Computed values

r2SCAN predicts that CsRb₂InBr₄ (space group P2/m) (uniaxial strain ∥ [010]: +1.2%) (remark: without LO-TO splitting) has a maximum zone-center phonon frequency (no LO-TO splitting) of 101 cm-1.
HSE06 gives Ba₂TaO₄ (space group I4/mmm) (under 2 GPa) (remark: without LO-TO splitting) a maximum zone-center phonon frequency (no LO-TO splitting) of 557 cm-1.
rVV10 gives CF5NS2 (space group P-1) (at 4 GPa) (remark: without LO-TO splitting) a maximum zone-center phonon frequency (no LO-TO splitting) of 1890 cm-1.
PBEsol predicts that LaRhP (space group P63/mmc) (remark: without LO-TO splitting) has a maximum zone-center phonon frequency (no LO-TO splitting) of 329 cm-1.
SevenNet-l3i5 (machine-learned potential) predicts that ordered Li₀.₅Na₀.₅NbS₃ (space group Pmm2) (remark: without LO-TO splitting) has a maximum zone-center phonon frequency (no LO-TO splitting) of 506 cm-1.
HSEsol+SOC predicts that CaZrB4 (space group P6/mmm) (remark: without LO-TO splitting) has a maximum zone-center phonon frequency (no LO-TO splitting) of 787 cm-1.
r2SCAN+D3(BJ) predicts that ordered AlSCl₀.₅Br₀.₅ (space group Cm) ((010)-plane biaxial strain: -1.2%) (remark: without LO-TO splitting) has a maximum zone-center phonon frequency (no LO-TO splitting) of 563 cm-1.
SevenNet-0+D3(BJ) (machine-learned potential) predicts that CuSiO₃ (space group Pmma) (+1% biaxial strain in (001), no Poisson relaxation) (remark: not the ground state; without LO-TO splitting) has a maximum zone-center phonon frequency (no LO-TO splitting) of 898 cm-1.
MACE-MPA-0 (machine-learned potential) gives Au₂In₂SnSb (space group P-4m2) (remark: without LO-TO splitting) a maximum zone-center phonon frequency (no LO-TO splitting) of 126 cm-1.
r2SCAN gives KBa₂BiO₅ (space group Immm) (remark: without LO-TO splitting) a maximum zone-center phonon frequency (no LO-TO splitting) of 558 cm-1.
r2SCAN gives InTe (space group Fm-3m) (sheared by +1.5% between the [001] and [110] axes) (remark: without LO-TO splitting) a maximum zone-center phonon frequency (no LO-TO splitting) of 82 cm-1.
PBEsol gives Au₃VTe₄ (space group P-43m) (remark: without LO-TO splitting) a maximum zone-center phonon frequency (no LO-TO splitting) of 241 cm-1.
r2SCAN predicts that Cu₂GaBS₄ (space group I-4) (uniaxial strain ∥ [100]: +4.5%) (remark: without LO-TO splitting) has a maximum zone-center phonon frequency (no LO-TO splitting) of 597 cm-1.
optPBE-vdW gives Ga₂Al₂AsBi₃ (space group P3m1) (remark: without LO-TO splitting) a maximum zone-center phonon frequency (no LO-TO splitting) of 281 cm-1.
N12 predicts that CsRbPdH₂ (space group R3m) (remark: without LO-TO splitting) has a maximum zone-center phonon frequency (no LO-TO splitting) of 1684 cm-1.
r2SCAN predicts that In₄Al₄NAs₇ (space group R3m) (remark: without LO-TO splitting) has a maximum zone-center phonon frequency (no LO-TO splitting) of 706 cm-1.
HSE06+D3 gives SeS₂ (space group P1) (remark: without LO-TO splitting) a maximum zone-center phonon frequency (no LO-TO splitting) of 488 cm-1.
PET-MAD-S 1.6 (machine-learned potential) predicts that ZrNb₂CN₂ (space group I4mm) (remark: without LO-TO splitting) has a maximum zone-center phonon frequency (no LO-TO splitting) of 626 cm-1.
PBEsol gives MnFeZn₄ (space group P4/mmm) (+1.6% strain along [100], no Poisson relaxation) (remark: without LO-TO splitting) a maximum zone-center phonon frequency (no LO-TO splitting) of 246 cm-1.
rigid-ion Morse (force field) gives Mg₂ZrO₄ (space group Pbam) (remark: without LO-TO splitting) a maximum zone-center phonon frequency (no LO-TO splitting) of 831 cm-1.
PBEsol gives PdPt₂Sb₂ (space group R-3m) (uniaxial strain ∥ [1-100]: -2%) (remark: without LO-TO splitting) a maximum zone-center phonon frequency (no LO-TO splitting) of 187 cm-1.
PBEsol gives CdInPSe (space group R3m) (remark: without LO-TO splitting) a maximum zone-center phonon frequency (no LO-TO splitting) of 302 cm-1.
PBEsol predicts that B2 TiCo ((110)-plane biaxial strain: +3%) (remark: without LO-TO splitting) has a maximum zone-center phonon frequency (no LO-TO splitting) of 232 cm-1.
LDA predicts that CuIn (space group P6₃/mmc) (remark: without LO-TO splitting) has a maximum zone-center phonon frequency (no LO-TO splitting) of 262 cm-1.
HSE06 predicts that Ta₂Zr₃ (space group Fmmm) (remark: without LO-TO splitting) has a maximum zone-center phonon frequency (no LO-TO splitting) of 151 cm-1.
r2SCAN predicts that Rb₂NbSeCl₅ (space group I4mm) (under 2 GPa) (remark: without LO-TO splitting) has a maximum zone-center phonon frequency (no LO-TO splitting) of 353 cm-1.
rVV10 gives TiWS₂Te₂ (space group P-6m2) (remark: without LO-TO splitting) a maximum zone-center phonon frequency (no LO-TO splitting) of 345 cm-1.
PET-OMAD-S (machine-learned potential) predicts that CaCu₂Al (space group R-3m) (remark: without LO-TO splitting) has a maximum zone-center phonon frequency (no LO-TO splitting) of 339 cm-1.
MACE-MPA-0 (machine-learned potential) gives Ba₂FeTaO₆ (space group Fm-3m) (remark: not the ground state; without LO-TO splitting) a maximum zone-center phonon frequency (no LO-TO splitting) of 737 cm-1.
PET-OMat-S (machine-learned potential) gives YInSSe (space group R3m) (remark: without LO-TO splitting) a maximum zone-center phonon frequency (no LO-TO splitting) of 231 cm-1.
r2SCAN gives Co₂NiSi₃P₆ (space group C2) (remark: without LO-TO splitting) a maximum zone-center phonon frequency (no LO-TO splitting) of 525 cm-1.
HISS predicts that CaYIr₄ (space group F-43m) (remark: without LO-TO splitting) has a maximum zone-center phonon frequency (no LO-TO splitting) of 234 cm-1.